Simulation summary

| Compound | Space group | Case | Functional | Remark | Result | experimental value |
|---|---|---|---|---|---|---|
| CrSiTeS<sub>2</sub> | - | two-dimensional (2D) nanosheet | WC | not the ground state; doubtful: it includes the strain energy of another functional's geometry | heat of formation -0.43 eV/atom | - |
| WSSe | - | two-dimensional (2D) nanosheet | DFT (r2SCAN) | doubtful | CBM depth below vacuum 3.28 eV | - |
| SiO<sub>2</sub> | - | (0001) thin film, t ≈ 7 Å, outermost O atoms replaced with Se | DFT (r2SCAN) | - | calculated direct band gap 2.792 eV | - |
| Zr2N2ClBr | R3m | - | PET-OMat-S+D3(BJ) (machine-learned potential) | - | atomic volume 17.8 Å^3/atom | - |
| HfTa<sub>4</sub>C<sub>5</sub>(100) slab | C2/m | t<sub>film</sub> = 13.7 Å | PET-MAD-S 1.6 (machine-learned potential) | - | γ<sub>surf</sub> 3.74 J/m2 | - |
| Sc2SnO5 | Cmcm | (001) surface, 10.4 Å film | DFT-PBEsol | - | γ<sub>surf</sub> 1.40 J/m2 | - |
| Fe<sub>3</sub>PtPd<sub>2</sub>(110) slab | P4/mmm | t<sub>film</sub> = 5.8 Å | DFT-PBEsol | - | net magnetization 1.77 μB per atom | - |
| Nb<sub>2</sub>SnS(010) slab | Imm2 | t<sub>film</sub> = 5.3 Å | DFT-PBEsol | - | mean nearest-neighbour distance 2.567 Å; geometric slab thickness excluding atomic radii 4.984 Å; shortest interatomic distance 2.366 Å | - |
| Al<sub>6</sub>As<sub>2</sub>PSb<sub>3</sub> | P31m | - | SevenNet-0+D3(BJ) (machine-learned potential) | - | compression modulus 64 GPa | - |
| fergusonite YNbO4 | C2/c | (010) surface, 10.9 Å film | DFT-PBEsol | - | CBM depth below vacuum 3.71 eV | - |
| WNi(110) slab | P4/mmm | t<sub>film</sub> = 5.6 Å | DFT (r2SCAN) | - | mean nearest-neighbour distance 2.558 Å; geometric slab thickness excluding atomic radii 3.641 Å; shortest interatomic distance 2.531 Å | - |
| Cd<sub>2</sub>SeTe(11-20) slab | P3m1 | t<sub>film</sub> = 6.7 Å | DFT (r2SCAN) | - | CBM depth below vacuum 3.76 eV | - |
| BC8 Sn | - | - | DFT-PBEsol | - | cell length a 7.930 Å; mass density 6.326 g/cm3; mean nearest-neighbour distance 2.842 Å; shortest distance between non-H atoms 2.842 Å | Sn (white tin (tetragonal), I41/amd): density = 7.31 g/cm³ |
| HfZrTi2O8 | Pm | - | DFT-PBE | doubtful: the cell and its end members may not have kept one structure | alloy formation enthalpy from the Pmn21 parent compounds ZrTiO<sub>4</sub> and HfTiO<sub>4</sub> 0.356 meV atom⁻¹ | - |
| Bi<sub>3</sub>Se<sub>4</sub> | R-3m | two-dimensional (2D) nanosheet, 2-layer | PBE+D4 | - | work function φ 4.75 eV | - |
| Zr2GeSiO8 | I-4 | - | DFT-PBE | - | mass density 5.459 g/cm3; mean nearest-neighbour distance 1.801 Å; cell length a 4.844 Å; c lattice constant 10.66 Å; avg. distance from Zr to its 8 NNs 2.226 Å | - |
| NiCuAl<sub>2</sub>(110) slab | P4/mmm | t<sub>film</sub> = 10.2 Å | DFT-PBEsol | - | γ<sub>surf</sub> 1.50 J/m2 | - |
| HfTi2ZrS8 | P2/m | neutral Hf-on-Ti antisite (site 1 of 2), 24-atom cell, from the pure elements | DFT (LDA) | doubtful: it includes the strain energy of another functional's geometry | formation enthalpy -0.82 eV | - |
| CdInAlO4 | R3m | (11-20) surface, 8.4 Å film | PBEsol+D3(BJ) | - | ionization potential 5.79 eV | - |
| Sc<sub>2</sub>BiAlO<sub>6</sub> | R-3 | - | AM05 | - | harmonic mean of the directional hole effective masses 2.378 m₀ | - |
| MgTe | P6<sub>3</sub>mc | - | DFT-PBEsol | - | cell length a 4.559 Å; c lattice constant 14.85 Å; mass density 3.776 g/cm3; mean nearest-neighbour distance 2.788 Å; shortest interatomic distance 2.786 Å | MgTe (wurtzite, P63mc): density = 3.85 g/cm³ |
| Al<sub>4</sub>Se<sub>3</sub>S | Cm | - | PBE0@PBE | - | calculated widest band gap in the vicinity of the Fermi level 2.605 eV; calculated energy gap between occupied and unoccupied states 2.605 eV | - |
| face-centered cubic Al | - | - | WC | - | density of states N(E) averaged over approximately E<sub>F</sub> ± 0.4 eV 0.403 states/eV per atom | - |
| TiOsP | P31m | neutral Os vacancy, pure-element reservoirs, 27-atom supercell | SCAN | doubtful: it includes the strain energy of another functional's geometry | formation enthalpy 0.59 eV | - |
| beta-SiC(110) slab | - | H-passivated thin film, t = 9.3 Å | HSE06@PBE | - | ionization potential 5.69 eV | - |
| CoAl | R-3m | (10-10) surface, 4.6 Å film | DFT-PBEsol | - | net magnetization 0.40 μB per atom | - |
| Ti2InN | P63/mmc | S substituting for N, 1 in 8 | MACE-MPA-0 (machine-learned potential) | - | ΔE<sub>sub</sub> 2.08 eV | - |
| delta-MoN | P6<sub>3</sub>mc | B on the N site (site 2 of 2), on 1 of 16 sublattice sites | DFT-PBEsol | - | density of states N(E) averaged over approximately E<sub>F</sub> ± 0.4 eV 0.460 states/eV per atom | - |
| ZrTiSi2O8 | P1 | - | DFT-PBE | - | heat of formation -2.91 eV/atom | - |
| RuNiGe2 | P21 | (100) surface, 9.5 Å film | DFT-PBE | - | mean nearest-neighbour distance 2.431 Å; geometric slab thickness excluding atomic radii 8.162 Å; shortest interatomic distance 2.375 Å | - |
| Ga<sub>2</sub>SeS | P3m1 | two-dimensional (2D) nanosheet, number of layers: 1 | PBE+D3(BJ) | - | energy of cleavage 0.30 J/m2 | - |
| Zr<sub>4</sub>Nb<sub>2</sub>C<sub>3</sub>N<sub>3</sub> | Pm | - | PET-OMat-S (machine-learned potential) | - | atomic volume 12.1 Å^3/atom | - |